First-principles data

OH-terminated α-cristobalite SiO2(101) with 4.9 single Si-OH groups per nm², band of the Hf-O stretch of OH bonded to Hf (mixed with the motion of the slab's own bonds; Hf-O stretch of O bonded to Hf and Si; 2 modes per cell) at the reacting site after the step O-Hf(C5H5)2Cl* + H2O → O-Hf(C5H5)2(OH)* + HCl (earlier: HfCp2Cl2 binds at O-H and loses Cl as HCl), cell covering 1.6 square nanometres
functional: r2SCAN+rVV10
remark: such values missed their lab check in r2SCAN+rVV10; the product may have lower forms; less sure, as it couples to atoms that were held
intensity-weighted ⟨ν̃_harm⟩: 558 cm⁻¹
harmonic frequency of the deuterated isotopologue (D replacing H): 542 cm⁻¹